r2SCAN+rVV10 gives a C atom (in CO; bonded to O, and to 3 Cu of the surface) of reacted COS (split into CO (on Cu) and S (on Cu)) on adsorbate-free Cu (111) facet (surface coverage 1.14 nm⁻²) (remark: other products may be lower) an interatomic distance between bonded C and O atoms of 1.16 Å, a shortest C–Cu bond length to the surface of 1.99 Å, a max. C-Cu bond length (adsorbate-substrate) of 2.11 Å and a vertical distance above the highest heavy atom of the adsorbate-free surface of 1.5 Å.
r2SCAN+rVV10 predicts that a C atom (in CO; bonded to O, and to 2 Mo of the surface) of reacted tricarbonyl(1,3-cyclohexadiene)ruthenium (split into C8H8O2Ru (on Mo and O) and CO (on Mo)) on half-monolayer (2×1) phase of O in triply coordinated sites on Mo(110) (surface coverage 0.89 nm⁻²) (remark: other products may be lower) has an interatomic distance between bonded C and O atoms of 1.17 Å, a shortest C–Mo bond length to the surface of 2.01 Å, a max. C-Mo bond length (adsorbate-substrate) of 2.59 Å and a vertical distance above the highest heavy atom of the adsorbate-free surface of 0.7 Å.
r²SCAN predicts that carbon replacing oxygen adjacent to hafnium replacing aluminum in α-Al2O3 in R-3c (defect charge +1, C1 point symmetry) has a C-O bond distance at the defect site of 1.748 Å and a total spin magnetic moment of 0 μ_B.
RPBE at r2SCAN's lattice gives carbon replacing oxygen adjacent to an interstitial potassium atom in low quartz (SiO2) (defect charge +2, C1 point symmetry) a C-O bond distance at the defect site of 1.515 Å.